DFT results

TASK predicts that MgMnCu4Si2S8 (Pm) has an electron band mass of 1.41 m0.
MS-PBEl gives ZrHfCa$_2$Sb$_2$P$_2$ (P2/m, #10) a V/N of 25.0 Å^3/atom.